Simulation summary

Formula & System & Functional & Result \\
\hline
reactant complex of the gas-phase oxidative addition Cu(hfac) + HCl → CuH(hfac)Cl & singlet; hfac: hexafluoroacetylacetonate & ωB97X-D3(BJ) & S − ΣS(free reactants) at 298 K, 1 bar -123.5 J/(mol K); sum of Hirshfeld charges on the atoms of the first reactant -0.18 e \\
the product complex of the gas-phase protolysis HfH2Cl2 + H2 → HfH3Cl + HCl & singlet & ωB97X-D3(BJ) & S − ΣS(free reactants) at 298 K, 1 bar -98.0 J/(mol K); sum of Hirshfeld charges on the atoms of the first reactant 0.03 e \\
the reactant complex of the gas-phase ligand exchange SnH2(CH3)2 + AlH3 → SnH3(CH3) + AlH2(CH3) & singlet & ωB97X-D3(BJ) & S − ΣS(free reactants) at 298 K, 1 bar -119.1 J/(mol K); length of the additional Sn-Al bond between the two reactants 3.09 Å; Mayer bond index of the additional Sn–Al bond joining the two reactants 0.20; length of the additional H-Al bond between the two reactants 1.85 Å; Mayer bond index of the additional H–Al bond joining the two reactants 0.29; sum of Hirshfeld charges on the atoms of the first reactant 0.21 e \\
reactant complex of the gas-phase ligand exchange Zr(N(CH3)2)4 + Al(CH3)3 → Zr(N(CH3)2)3(CH3) + Al(N(CH3)2)(CH3)2 & multiplicity: singlet & ωB97X-D3(BJ) & S − ΣS(free reactants) at 298 K, 1 bar -233.3 J/(mol K); length of the additional Zr-Al bond between the two reactants 2.85 Å; Mayer bond index of the additional Zr–Al bond joining the two reactants 0.13; length of the additional Zr-C bond between the two reactants 2.87 Å; Mayer bond index of the additional Zr–C bond joining the two reactants 0.20; sum of Hirshfeld charges on the atoms of the first reactant 0.10 e \\